First-principles data

Calculations on the neutral aluminum vacancy (site 3 of 4) in BAlSbAs in No. 1 (48-atom cell, chemical potentials of the pure elements) with AM05 (remark: doubtful: it includes the strain energy of another functional's geometry) yield a defect formation energy of 1.3 eV.
With SevenNet-0 (machine-learned potential), we obtain for SnPb2GeSe2S2 in Pm a volume of 28 Å³ per atom.
Calculations on W substituting for Mo (site 1 of 2) in TaNbMo2P4 in Amm2 (1 in 6) with r²SCAN yield a substitution energy of 0.4 eV.
Calculations on the (0001) face of WPb2 in No. 180 (7.6 Å thin film) with DFT-LDA yield a work function of 4.3 eV.
Calculations on Mg2GeSiN4 in P21 with r²SCAN yield a volume of 11 Å³ per atom.
With SevenNet-0 (machine-learned potential), we obtain for the (11-20) face of PbCdTe2 in No. 166 (4.4 Å thin film) a surface energy of 0.1 J/m².
With DFT-LDA, we obtain for the neutral nitrogen vacancy (site 3 of 4) in Ge3N4 in No. 159 (N-rich case, periodic cell with 28 atoms) (remark: doubtful: it includes the strain energy of another functional's geometry) a defect formation energy of 3.5 eV.
Calculations on the (100) surface of TiSnO4 in Pmn21 (4.6 Å film) with PBEsol+U (remark: doubtful: it includes the strain energy of another functional's geometry) yield a surface energy of 2.1 J/m².
With SevenNet-0 (machine-learned potential), we obtain for rock salt SnAs in No. 225 a volume of 25 Å³ per atom.
With GGA-PBEsol, we obtain for substitutional lead on the indium site in a sheet of InGaSSe (1/9 substitution) (remark: doubtful) a net spin moment of the cell of 0.500 μB and a largest spin moment on one atom of 0.089 μB.
Calculations on the (100) surface of Ni2Cu5 in C2/m (4.0 Å film) with AM05 yield a work function of 4.4 eV.
With GGA-PBE, we obtain for the (001) face of HfSnO4 in No. 13 (10.6 Å thin film) an ionization potential of 5.9 eV.
Calculations on a sheet of Ti2N2ClBr in R3m (1 layer) with rSCAN (remark: doubtful) yield an electron affinity of 5.4 eV.
With GGA-PBE, we obtain for the (100) surface of ZrWTe8 in P422 (6.6 Å film) a surface energy of 0.1 J/m².
Calculations on PtPd2Bi3 in No. 167 with PET-OMAD-S (machine-learned potential) yield a shear modulus (Hill average) of 27.82 GPa, a Young's modulus (Hill average) of 76.51 GPa, an elastic constant C11 of 128.4 GPa, an elastic constant C12 of 89.04 GPa, an elastic constant C13 of 83.27 GPa and an elastic constant C33 of 153.2 GPa.
With PET-OMat-S (machine-learned potential), we obtain for In substituting for Si in LaAu2Si2 in I4/mmm (under -1% of biaxial strain in the (001) plane, 1 in 10) a substitution energy of 0.8 eV.
With r²SCAN, we obtain for CdBiS2Br in No. 12 an energy of formation of -0.7 eV per atom.
Calculations on the (010) face of Pd2GeSi in No. 26 (6.2 Å thin film) with GGA-PBEsol yield a work function of 4.4 eV.
With GGA-PBE, we obtain for Nb3Sn in No. 221 (remark: doubtful: the k-mesh, or the interpolation on it, may be too coarse) a density of states within about 0.2 eV of the Fermi level of 1.043 states/eV per atom.
With r²SCAN+rVV10, we obtain for the (110) face of CsCl-type VFe (8.0 Å thin film) (remark: doubtful) a net moment of 0.2 μB per atom.
Calculations on the (11-20) face of WC-type NbN (7.4 Å thin film) with PW91 yield a work function of 4.1 eV. As measured, NbN (phase not stated) has a work function of 3.92 eV.
With GGA-PBE, we obtain for the (010) face of InSn in No. 67 (9.3 Å thin film) a mean distance to the nearest neighbour of 3.252 Å, a distance between the film's outermost nuclei of 7.249 Å and a shortest distance between two atoms of 3.191 Å.
Calculations on InGaTe2 in No. 123 with r²SCAN yield a lattice constant a of 4.268 Å and a lattice constant c of 6.141 Å.
Calculations on the (100) face of NbVO5 in No. 31 (3.7 Å thin film) with GGA-PBE yield a surface energy of 0.4 J/m².
With MACE-MPA-0 (machine-learned potential), we obtain for a neutral antimony-on-magnesium antisite defect (site 5 of 7) in Mg14SnSb in No. 38 (32-atom cell, chemical potentials of the pure elements) a defect formation energy of -0.3 eV.
Calculations on a neutral Ta-on-Nb antisite in Zr2TaNbN4 in P-6m2 (32-atom cell, from the pure elements) with PET-MAD-S 1.6 (machine-learned potential) yield a defect formation energy of 0.0 eV.
Calculations on the (001) face of AgCu in No. 12 (12.9 Å thin film) with MACE-MPA-0 (machine-learned potential) yield a surface energy of 0.9 J/m².
Calculations on NbSSe in No. 164 with vdW-DF-cx yield a density of states within about 0.2 eV of the Fermi level of 0.887 states/eV per atom.
With r²SCAN+D4, we obtain for P substituting for S (site 1 of 5) in Zn6S5Se in Cm (1 in 10) (remark: doubtful: it includes the strain energy of another functional's geometry) a substitution energy of 2.7 eV.
Calculations on the (11-20) face of Ga2Al3As5 in No. 160 (6.1 Å thin film) with GGA-PBEsol yield an electron affinity of 4.9 eV.
With PET-OMat-S+D3(BJ) (machine-learned potential), we obtain for HfZrS4 in No. 10 an energy of formation of -1.7 eV per atom.
Calculations on Sc2AlIn3N6 in No. 8 with GGA-PBEsol yield a mean electron mass of 0.19 electron masses.